Relaxed structures from a DFT study of the step Si-H* + Hf(NMe2)4 → Si-Hf(NMe2)3* + HNMe2 on 4H-SiC(0001), with one H on each top Si atom

They can include metastable forms, forms that only their symmetry keeps from distorting, and reference structures, such as a clean host or a free molecule. Many lattices were held, and may come from another functional. Learned potentials proposed many of the starting structures, and made any amorphous part.

A slab (54 C, 41 H, 1 Hf, 3 N and 48 Si atoms), relaxed in r2SCAN+rVV10 with the first 36 atoms held:
147
Lattice="10.6518 0 0 -5.3259 9.2248 0 0 0 25" pbc="T T F"
H 0 0 4.75
H 5.326 0 4.75
H 2.663 1.537 4.75
H 7.989 1.537 4.75
H 0 3.075 4.75
H 5.326 3.075 4.75
H -2.663 4.612 4.75
H 2.663 4.612 4.75
H 0 6.15 4.75
H 5.326 6.15 4.75
H -2.663 7.687 4.75
H 2.663 7.687 4.75
C 0 0 5.848
C 5.326 0 5.848
C 2.663 1.537 5.848
C 7.989 1.537 5.848
C 0 3.075 5.848
C 5.326 3.075 5.848
C -2.663 4.612 5.848
C 2.663 4.612 5.848
C 0 6.15 5.848
C 5.326 6.15 5.848
C -2.663 7.687 5.848
C 2.663 7.687 5.848
Si 3.551 0 6.479
Si 8.877 0 6.479
Si 0.888 1.537 6.479
Si 6.214 1.537 6.479
Si -1.775 3.075 6.479
Si 3.551 3.075 6.479
Si 0.888 4.612 6.479
Si 6.213 4.612 6.479
Si -1.775 6.15 6.479
Si 3.551 6.15 6.479
Si -4.438 7.687 6.479
Si 0.888 7.687 6.479
C 3.55 0 8.366
C 8.877 0 8.366
C 0.887 1.537 8.367
C 6.214 1.539 8.366
C -1.775 3.076 8.367
C 3.551 3.075 8.366
C 0.889 4.612 8.367
C 6.213 4.613 8.367
C 3.552 6.15 8.367
C -1.775 6.15 8.366
C -4.438 7.687 8.367
C 0.889 7.687 8.366
Si 5.326 0 8.992
Si 2.663 1.538 8.993
Si 7.99 1.538 8.993
Si 0 3.075 8.995
Si 5.326 3.077 8.997
Si -2.664 4.615 8.997
Si 2.666 4.613 8.997
Si 0 6.149 8.993
Si 5.326 6.15 9.001
Si -2.664 7.686 8.997
Si 2.665 7.687 8.997
Si 5.325 9.223 8.997
C 5.327 0 10.874
C 2.663 1.54 10.876
C 7.991 1.537 10.876
C 0.001 3.075 10.88
C 5.326 3.078 10.881
C -2.665 4.615 10.881
C 2.667 4.614 10.882
C -0.001 6.149 10.876
C 5.327 6.15 10.884
C -2.664 7.686 10.881
C 2.666 7.686 10.881
C 5.326 9.222 10.881
Si 1.776 0.001 11.506
Si 7.102 0 11.507
Si -0.886 1.536 11.511
Si 4.439 1.538 11.507
Si 1.778 3.077 11.511
Si 7.103 3.075 11.506
Si -0.889 4.613 11.511
Si 4.444 4.621 11.532
Si 1.776 6.149 11.507
Si 7.093 6.151 11.531
Si -0.887 7.687 11.507
Si 4.443 7.679 11.531
C 1.776 0.002 13.395
C 7.1 0.004 13.399
C -0.886 1.538 13.407
C 4.437 1.534 13.398
C 1.776 3.076 13.407
C 7.104 3.074 13.396
C -0.887 4.612 13.407
C 4.444 4.617 13.424
C 1.775 6.149 13.396
C 7.097 6.152 13.423
C -0.882 7.688 13.399
C 4.441 7.682 13.424
Si 5.327 0 14.011
Si 2.664 1.536 14.01
Si 7.988 1.539 14.01
Si 0.001 3.075 14.018
Si 5.327 3.074 14.006
Si 2.669 4.617 14.008
Si 7.984 4.615 14.007
Si 0.003 6.151 14.01
Si -2.661 7.689 14.005
Si 2.662 7.688 14.006
Si 5.328 9.219 14.008
Si 5.328 6.151 14.205
H 0.04 0.009 15.503
H 5.327 0 15.507
H 2.664 1.531 15.505
H 7.985 1.541 15.505
H 5.366 3.04 15.489
H 0.001 3.075 15.513
H 2.638 4.641 15.504
H 7.977 4.575 15.503
H 0.006 6.153 15.505
H -2.655 7.739 15.488
H 2.615 7.671 15.489
Hf 5.336 6.156 17.124
H -2.341 5.703 17.233
H 4.51 2.416 17.343
H 3.445 3.811 17.262
H -1.672 7.324 17.336
H 2.528 8.748 17.328
H 4.271 8.96 17.269
H 6.867 2.699 17.725
H 1.573 6.576 17.717
C 4.283 3.382 17.819
N 5.445 4.255 17.798
C -2.386 6.632 17.808
N 3.636 7.011 17.799
N -3.726 7.196 17.815
C 3.47 8.455 17.816
H -3.1 9.211 17.781
C 2.453 6.375 18.349
C 6.592 3.561 18.353
H 7.459 4.218 18.43
H 2.577 5.295 18.427
C -3.696 8.523 18.401
H -4.698 8.939 18.505
H 3.952 3.18 18.85
H -2.032 6.429 18.83
H 3.451 8.844 18.846
H 6.371 3.181 19.362
H 2.233 6.76 19.357
H -3.24 8.498 19.402

A slab (54 C, 41 H, 1 Hf, 3 N and 48 Si atoms), relaxed in rev-vdW-DF2 with the first 36 atoms held:
147
Lattice="10.6518 0 0 -5.3259 9.2248 0 0 0 25" pbc="T T F"
H 0 0 4.75
H 5.326 0 4.75
H 2.663 1.537 4.75
H 7.989 1.537 4.75
H 0 3.075 4.75
H 5.326 3.075 4.75
H -2.663 4.612 4.75
H 2.663 4.612 4.75
H 0 6.15 4.75
H 5.326 6.15 4.75
H -2.663 7.687 4.75
H 2.663 7.687 4.75
C 0 0 5.848
C 5.326 0 5.848
C 2.663 1.537 5.848
C 7.989 1.537 5.848
C 0 3.075 5.848
C 5.326 3.075 5.848
C -2.663 4.612 5.848
C 2.663 4.612 5.848
C 0 6.15 5.848
C 5.326 6.15 5.848
C -2.663 7.687 5.848
C 2.663 7.687 5.848
Si 3.551 0 6.479
Si 8.877 0 6.479
Si 0.888 1.537 6.479
Si 6.214 1.537 6.479
Si -1.775 3.075 6.479
Si 3.551 3.075 6.479
Si 0.888 4.612 6.479
Si 6.213 4.612 6.479
Si -1.775 6.15 6.479
Si 3.551 6.15 6.479
Si -4.438 7.687 6.479
Si 0.888 7.687 6.479
C 3.55 -0.001 8.374
C 8.877 0 8.374
C 0.887 1.537 8.375
C 6.213 1.539 8.374
C -1.775 3.076 8.375
C 3.551 3.075 8.374
C 0.889 4.612 8.375
C 6.213 4.613 8.375
C 3.552 6.15 8.375
C -1.775 6.15 8.374
C -4.439 7.686 8.375
C 0.889 7.687 8.374
Si 5.326 0 9.007
Si 2.663 1.538 9.008
Si 7.99 1.538 9.008
Si 0 3.075 9.009
Si 5.326 3.077 9.012
Si -2.664 4.615 9.012
Si 2.666 4.613 9.012
Si 0 6.149 9.008
Si 5.326 6.15 9.015
Si -2.664 7.686 9.012
Si 2.665 7.687 9.012
Si 5.325 9.223 9.012
C 5.326 0 10.896
C 2.663 1.54 10.897
C 7.991 1.537 10.898
C 0 3.075 10.901
C 5.326 3.078 10.903
C -2.665 4.616 10.903
C 2.667 4.613 10.904
C -0.001 6.149 10.898
C 5.326 6.15 10.906
C -2.665 7.685 10.903
C 2.666 7.686 10.903
C 5.325 9.221 10.903
Si 1.775 0.001 11.533
Si 7.102 0 11.535
Si -0.887 1.536 11.539
Si 4.438 1.538 11.535
Si 1.777 3.077 11.539
Si 7.102 3.075 11.533
Si -0.889 4.613 11.538
Si 1.775 6.149 11.533
Si -0.888 7.687 11.534
Si 4.444 4.621 11.561
Si 7.092 6.15 11.56
Si 4.443 7.679 11.561
C 1.775 0.002 13.429
C 7.099 0.004 13.434
C -0.887 1.538 13.443
C 4.436 1.534 13.434
C 1.775 3.075 13.443
C 7.104 3.075 13.429
C -0.887 4.612 13.443
C 1.774 6.149 13.43
C -0.883 7.688 13.434
C 4.444 4.619 13.463
C 7.093 6.152 13.462
C 4.441 7.679 13.462
Si 5.327 3.073 14.049
Si -2.662 7.69 14.048
Si 2.661 7.687 14.049
Si 5.326 0 14.055
Si 2.663 1.535 14.054
Si 7.987 1.539 14.053
Si 0 3.075 14.062
Si 2.668 4.617 14.051
Si 7.983 4.615 14.05
Si 0.003 6.151 14.053
Si 5.327 9.219 14.05
Si 5.327 6.15 14.257
H 5.372 3.037 15.542
H -2.655 7.746 15.541
H 2.609 7.667 15.542
H 0.041 0.013 15.557
H 5.326 0 15.563
H 2.659 1.528 15.56
H 7.983 1.546 15.56
H 0 3.075 15.57
H 2.633 4.64 15.558
H 7.98 4.572 15.557
H 0.011 6.151 15.56
Hf 5.334 6.155 17.183
H 3.417 3.808 17.321
H -2.327 5.673 17.303
H 4.275 8.986 17.325
H 4.486 2.398 17.379
H -1.644 7.305 17.375
H 2.518 8.774 17.369
H 6.85 2.661 17.763
N 5.434 4.239 17.849
H 1.549 6.601 17.753
N 3.625 7.026 17.847
H -3.06 9.214 17.793
C 4.265 3.368 17.87
C -2.368 6.621 17.863
N -3.709 7.195 17.858
C 3.463 8.476 17.867
C 6.585 3.534 18.396
C 2.433 6.389 18.39
C -3.673 8.536 18.425
H 7.466 4.186 18.466
H 2.55 5.299 18.46
H -4.679 8.968 18.514
H 3.94 3.153 18.91
H -2.012 6.437 18.898
H 3.432 8.865 18.907
H 6.367 3.153 19.415
H 2.21 6.77 19.408
H -3.221 8.525 19.438

A slab (54 C, 41 H, 1 Hf, 3 N and 48 Si atoms), relaxed in PBEsol with the first 36 atoms held:
147
Lattice="10.6518 0 0 -5.3259 9.2248 0 0 0 25" pbc="T T F"
H 0 0 4.75
H 5.326 0 4.75
H 2.663 1.537 4.75
H 7.989 1.537 4.75
H 0 3.075 4.75
H 5.326 3.075 4.75
H -2.663 4.612 4.75
H 2.663 4.612 4.75
H 0 6.15 4.75
H 5.326 6.15 4.75
H -2.663 7.687 4.75
H 2.663 7.687 4.75
C 0 0 5.848
C 5.326 0 5.848
C 2.663 1.537 5.848
C 7.989 1.537 5.848
C 0 3.075 5.848
C 5.326 3.075 5.848
C -2.663 4.612 5.848
C 2.663 4.612 5.848
C 0 6.15 5.848
C 5.326 6.15 5.848
C -2.663 7.687 5.848
C 2.663 7.687 5.848
Si 3.551 0 6.479
Si 8.877 0 6.479
Si 0.888 1.537 6.479
Si 6.214 1.537 6.479
Si -1.775 3.075 6.479
Si 3.551 3.075 6.479
Si 0.888 4.612 6.479
Si 6.213 4.612 6.479
Si -1.775 6.15 6.479
Si 3.551 6.15 6.479
Si -4.438 7.687 6.479
Si 0.888 7.687 6.479
C 3.55 -0.001 8.368
C 8.876 0 8.368
C 0.887 1.536 8.369
C 6.213 1.538 8.368
C -1.776 3.076 8.369
C 3.551 3.075 8.368
C 0.889 4.612 8.369
C 6.213 4.613 8.368
C -1.776 6.15 8.368
C 3.552 6.15 8.368
C 0.889 7.687 8.368
C 6.213 7.686 8.368
Si 5.326 0 8.996
Si 2.663 1.538 8.997
Si 7.989 1.537 8.997
Si 0 3.075 8.999
Si 5.325 3.077 9.001
Si -2.665 4.614 9.001
Si 2.665 4.613 9.001
Si 0 6.149 8.997
Si 5.326 6.15 9.004
Si -2.665 7.686 9.001
Si 2.665 7.687 9.001
Si 5.325 9.222 9.001
C 5.326 0 10.882
C 2.663 1.539 10.883
C 7.99 1.536 10.883
C 0 3.075 10.886
C 5.325 3.078 10.887
C 2.667 4.613 10.887
C 7.986 4.615 10.887
C -0.002 6.149 10.883
C 5.326 6.15 10.888
C -2.666 7.685 10.887
C 2.666 7.686 10.887
C 5.325 9.221 10.887
Si 1.775 0 11.514
Si -0.887 1.535 11.519
Si 4.439 1.539 11.516
Si 1.777 3.077 11.519
Si 7.102 3.075 11.514
Si -0.89 4.613 11.519
Si 4.443 4.621 11.539
Si 1.775 6.149 11.513
Si 7.091 6.15 11.539
Si -0.889 7.687 11.516
Si 4.443 7.678 11.539
Si 1.776 9.224 11.516
C 1.775 0.001 13.405
C 7.1 0.002 13.41
C -0.887 1.537 13.417
C 4.437 1.535 13.411
C 1.775 3.075 13.417
C 7.102 3.074 13.405
C -0.888 4.612 13.417
C 4.444 4.621 13.434
C 1.774 6.149 13.405
C 7.091 6.151 13.435
C -0.885 7.688 13.411
C 4.442 7.678 13.434
Si 5.326 0 14.023
Si 2.663 1.535 14.022
Si 7.987 1.539 14.022
Si 0 3.075 14.028
Si 5.326 3.077 14.02
Si 2.668 4.617 14.018
Si 7.982 4.615 14.018
Si 0.002 6.151 14.022
Si -2.665 7.687 14.02
Si 2.664 7.686 14.02
Si 5.327 9.218 14.018
Si 5.326 6.15 14.222
H 0.04 0.006 15.529
H 5.326 0 15.533
H 2.661 1.528 15.531
H 7.981 1.544 15.531
H 0 3.075 15.537
H 5.368 3.056 15.522
H 2.637 4.644 15.528
H 7.975 4.574 15.529
H 0.009 6.153 15.531
H -2.668 7.733 15.522
H 2.625 7.66 15.521
Hf 5.321 6.149 17.146
H 4.427 2.475 17.304
H 3.412 3.926 17.252
H -2.452 5.609 17.251
H -1.704 7.214 17.312
H 2.592 8.762 17.301
H 4.357 8.912 17.254
C 4.228 3.441 17.819
C -2.44 6.557 17.823
C 3.525 8.448 17.819
H 6.793 2.662 17.911
N 5.416 4.267 17.862
H 1.563 6.62 17.899
N 3.642 7.006 17.86
N -3.75 7.171 17.868
H -3.052 9.167 17.93
C 6.504 3.56 18.499
C 2.483 6.419 18.491
C -3.685 8.462 18.513
H 7.394 4.199 18.607
H 2.589 5.328 18.599
H -4.684 8.911 18.624
H 3.856 3.209 18.841
H -2.054 6.345 18.844
H 3.509 8.885 18.841
H 6.213 3.211 19.513
H 2.322 6.845 19.505
H -3.238 8.379 19.527
